Simulation summary

formula	system	functional	remark	¹¹⁵In nuclear quadrupole coupling constant (C_Q) [MHz]
InGaZnO4 (amorphous, low density, 5.24 g/cm³)	In atom (bonded to 5 O and 1 H; to 6 O without the defect; 2.19 Å from the defect) at an O vacancy holding one H (charge -1; as H on metal; the missing O was bonded to 2 In and 1 Ga; nearest metals Ga at 1.8 Å, In at 2.2 Å, In at 2.5 Å, Ga at 3.2 Å and In at 3.5 Å)	HSE06 on r²SCAN geometries	such values missed their lab check, which had only other elements; a learned potential made the glass; metals trap two of the electrons, and in HSE06 such forms are almost never as stable as charge +1; includes a lasting rearrangement of the glass	-173